ωB97M(2) with measured sublimation enthalpies run on the reaction Ir(hfac)(CO)2(g) + (CH3)2NNH2(g) → Ir(s) + 2 CF3CHO(g) + CH3NCH2(g) + HCN(g) + 2 CO(g) + 1/2 H2(g), hfac: hexafluoroacetylacetonate (remark: the same calculation in ωB97M-V missed its lab check) finished: reaction enthalpy at 298 K = 3.22 eV